Computed values

| formula | space group | theory | result |
|---|---|---|---|
| tetragonal AuPd6Co | P4/mmm | r²SCAN | Co 3d contribution to N(EF) in states per eV per Co atom 1.06; Pd 4d contribution to N(EF) in states per eV per Pd atom 0.95; Au 5d contribution to N(EF) in states per eV per Au atom 0.23 |
| rhombohedral BiSb2As | R3m | r2SCAN+rVV10 | Bi 6s contribution to N(EF) in states per eV per Bi atom 0.017; Bi 6p contribution to N(EF) in states per eV per Bi atom 0.12; Sb 5s contribution to N(EF) in states per eV per Sb atom 0.021; Sb 5p contribution to N(EF) in states per eV per Sb atom 0.16; As 4s contribution to N(EF) in states per eV per As atom 0.040; As 4p contribution to N(EF) in states per eV per As atom 0.11 |
| monoclinic Au5Ag6Mg | C2/m | r²SCAN | Ag 4d contribution to N(EF) in states per eV per Ag atom 0.040; Au 5d contribution to N(EF) in states per eV per Au atom 0.087 |
| SrCu4P2 | P42/mnm | r²SCAN | Sr 4d contribution to N(EF) in states per eV per Sr atom 0.13; Cu 3d contribution to N(EF) in states per eV per Cu atom 0.094; P 3p contribution to N(EF) in states per eV per P atom 0.26 |
| hexagonal SnSc4N3 | P63/mmc | r²SCAN | Sc 3d contribution to N(EF) in states per eV per Sc atom 0.27; Sn 5s contribution to N(EF) in states per eV per Sn atom 0.017; Sn 5p contribution to N(EF) in states per eV per Sn atom 0.15; N 2p contribution to N(EF) in states per eV per N atom 0.017 |
| monoclinic In3PdLa6 | P21/m | r²SCAN | La 5d contribution to N(EF) in states per eV per La atom 0.92; La 4f contribution to N(EF) in states per eV per La atom 0.11; Pd 4d contribution to N(EF) in states per eV per Pd atom 0.19; In 5s contribution to N(EF) in states per eV per In atom 0.027; In 5p contribution to N(EF) in states per eV per In atom 0.38 |
| Fe2Rh | I4/mmm | r²SCAN | Fe 3d contribution to N(EF) in states per eV per Fe atom 0.54; Rh 4d contribution to N(EF) in states per eV per Rh atom 0.21 |
| tetragonal In5Mg2 | P4/mbm | r²SCAN | In 5s contribution to N(EF) in states per eV per In atom 0.087; In 5p contribution to N(EF) in states per eV per In atom 0.43 |
| GaHf4S8 | F-43m | r²SCAN | Ga 4s contribution to N(EF) in states per eV per Ga atom 0.19; Ga 4p contribution to N(EF) in states per eV per Ga atom 0.11; Hf 5d contribution to N(EF) in states per eV per Hf atom 0.99; S 3p contribution to N(EF) in states per eV per S atom 0.087 |
| tetragonal Pd4CaSi4 | P42/nmc | r²SCAN | Ca 3d contribution to N(EF) in states per eV per Ca atom 0.28; Pd 4d contribution to N(EF) in states per eV per Pd atom 0.20; Si 3p contribution to N(EF) in states per eV per Si atom 0.31 |
| tetragonal InZnIr2Co2Zr2 | P-4m2 | r²SCAN | Zr 4d contribution to N(EF) in states per eV per Zr atom 0.33; Co 3d contribution to N(EF) in states per eV per Co atom 0.24; Ir 5d contribution to N(EF) in states per eV per Ir atom 0.22; Zn 3d contribution to N(EF) in states per eV per Zn atom 0.009; In 5s contribution to N(EF) in states per eV per In atom 0.022; In 5p contribution to N(EF) in states per eV per In atom 0.19 |
| orthorhombic AlIn5Rh6 | Cmmm | r²SCAN | Rh 4d contribution to N(EF) in states per eV per Rh atom 0.76; In 5s contribution to N(EF) in states per eV per In atom 0.018; In 5p contribution to N(EF) in states per eV per In atom 0.25; Al 3p contribution to N(EF) in states per eV per Al atom 0.22 |
| YRuGa5 | P4/mmm | r²SCAN | Y 4d contribution to N(EF) in states per eV per Y atom 0.34; Ru 4d contribution to N(EF) in states per eV per Ru atom 0.59; Ga 4s contribution to N(EF) in states per eV per Ga atom 0.027; Ga 4p contribution to N(EF) in states per eV per Ga atom 0.21 |
| hexagonal BiSnTi4N2 | P-6m2 | r²SCAN | Ti 3d contribution to N(EF) in states per eV per Ti atom 0.96; Sn 5s contribution to N(EF) in states per eV per Sn atom 0.032; Sn 5p contribution to N(EF) in states per eV per Sn atom 0.26; Bi 6s contribution to N(EF) in states per eV per Bi atom 0.017; Bi 6p contribution to N(EF) in states per eV per Bi atom 0.38; N 2p contribution to N(EF) in states per eV per N atom 0.062 |
| monoclinic CuZr2Sb | P21/m | r²SCAN | Zr 4d contribution to N(EF) in states per eV per Zr atom 1.16; Cu 3d contribution to N(EF) in states per eV per Cu atom 0.17; Sb 5s contribution to N(EF) in states per eV per Sb atom 0.009; Sb 5p contribution to N(EF) in states per eV per Sb atom 0.080 |
| tetragonal Ga2CuIr2NiTi2 | P-4m2 | r²SCAN | Ti 3d contribution to N(EF) in states per eV per Ti atom 0.80; Ni 3d contribution to N(EF) in states per eV per Ni atom 0.25; Ir 5d contribution to N(EF) in states per eV per Ir atom 0.27; Cu 3d contribution to N(EF) in states per eV per Cu atom 0.27; Ga 4s contribution to N(EF) in states per eV per Ga atom 0.023; Ga 4p contribution to N(EF) in states per eV per Ga atom 0.25 |
| AgSnIrS3 | Cmcm | r²SCAN | Ag 4d contribution to N(EF) in states per eV per Ag atom 0.021; Sn 5s contribution to N(EF) in states per eV per Sn atom 0.012; Sn 5p contribution to N(EF) in states per eV per Sn atom 0.050; Ir 5d contribution to N(EF) in states per eV per Ir atom 0.10; S 3p contribution to N(EF) in states per eV per S atom 0.049 |
| hexagonal Ta2Hf | P63/mmc | r²SCAN | Hf 5d contribution to N(EF) in states per eV per Hf atom 1.95; Ta 5d contribution to N(EF) in states per eV per Ta atom 1.16 |
| MgPd6In | P-6m2 | r²SCAN | Pd 4d contribution to N(EF) in states per eV per Pd atom 0.92; In 5s contribution to N(EF) in states per eV per In atom 0.15; In 5p contribution to N(EF) in states per eV per In atom 0.23 |
| monoclinic NiGeP | P21/c | r²SCAN | Ni 3d contribution to N(EF) in states per eV per Ni atom 0.13; Ge 4s contribution to N(EF) in states per eV per Ge atom 0.021; Ge 4p contribution to N(EF) in states per eV per Ge atom 0.085; P 3p contribution to N(EF) in states per eV per P atom 0.11 |
| hexagonal Sn2Sc6Sb | P-62m | r²SCAN | Sc 3d contribution to N(EF) in states per eV per Sc atom 0.95; Sn 5s contribution to N(EF) in states per eV per Sn atom 0.004; Sn 5p contribution to N(EF) in states per eV per Sn atom 0.16; Sb 5s contribution to N(EF) in states per eV per Sb atom 0.017; Sb 5p contribution to N(EF) in states per eV per Sb atom 0.077 |
| Sr3Ir4Ga4 | I-43m | r²SCAN | Sr 4d contribution to N(EF) in states per eV per Sr atom 0.32; Ir 5d contribution to N(EF) in states per eV per Ir atom 0.57; Ga 4s contribution to N(EF) in states per eV per Ga atom 0.070; Ga 4p contribution to N(EF) in states per eV per Ga atom 0.35 |
| cubic CdRuLa4 | F-43m | r²SCAN | La 5d contribution to N(EF) in states per eV per La atom 1.05; La 4f contribution to N(EF) in states per eV per La atom 0.084; Ru 4d contribution to N(EF) in states per eV per Ru atom 0.39; Cd 4d contribution to N(EF) in states per eV per Cd atom 0.016 |
| orthorhombic Ag2CoY3 | Cmmm | r²SCAN | Y 4d contribution to N(EF) in states per eV per Y atom 0.72; Co 3d contribution to N(EF) in states per eV per Co atom 0.32; Ag 4d contribution to N(EF) in states per eV per Ag atom 0.066 |
| tetragonal GaZnLa6 | I4/mmm | r²SCAN | La 5d contribution to N(EF) in states per eV per La atom 0.65; La 4f contribution to N(EF) in states per eV per La atom 0.095; Zn 3d contribution to N(EF) in states per eV per Zn atom 0.008; Ga 4s contribution to N(EF) in states per eV per Ga atom 0.015; Ga 4p contribution to N(EF) in states per eV per Ga atom 0.54 |
| tetragonal Ga4ZnIr | I4/mcm | r²SCAN | Ir 5d contribution to N(EF) in states per eV per Ir atom 0.41; Zn 3d contribution to N(EF) in states per eV per Zn atom 0.021; Ga 4s contribution to N(EF) in states per eV per Ga atom 0.092; Ga 4p contribution to N(EF) in states per eV per Ga atom 0.35 |
| orthorhombic RhNiW | Imm2 | r²SCAN | W 5d contribution to N(EF) in states per eV per W atom 0.68; Ni 3d contribution to N(EF) in states per eV per Ni atom 0.67; Rh 4d contribution to N(EF) in states per eV per Rh atom 0.42 |
| orthorhombic Zn3Au2Cu | Cmmm | r²SCAN | Cu 3d contribution to N(EF) in states per eV per Cu atom 0.072; Au 5d contribution to N(EF) in states per eV per Au atom 0.056; Zn 3d contribution to N(EF) in states per eV per Zn atom 0.005 |
| hexagonal MnSr3N3 | P63/m | r²SCAN | Sr 4d contribution to N(EF) in states per eV per Sr atom 0.15; Mn 3d contribution to N(EF) in states per eV per Mn atom 1.25; N 2p contribution to N(EF) in states per eV per N atom 0.45 |
| hexagonal In3Ir2Zr3 | P-62m | r²SCAN | Zr 4d contribution to N(EF) in states per eV per Zr atom 0.34; Ir 5d contribution to N(EF) in states per eV per Ir atom 0.35; In 5s contribution to N(EF) in states per eV per In atom 0.019; In 5p contribution to N(EF) in states per eV per In atom 0.15 |
| tetragonal AuPt2Pd9 | P4/mmm | r²SCAN | Pd 4d contribution to N(EF) in states per eV per Pd atom 1.56; Pt 5d contribution to N(EF) in states per eV per Pt atom 1.80; Au 5d contribution to N(EF) in states per eV per Au atom 0.43 |
| cubic Pd4SrK | F-43m | r²SCAN | Sr 4d contribution to N(EF) in states per eV per Sr atom 0.13; Pd 4d contribution to N(EF) in states per eV per Pd atom 0.58 |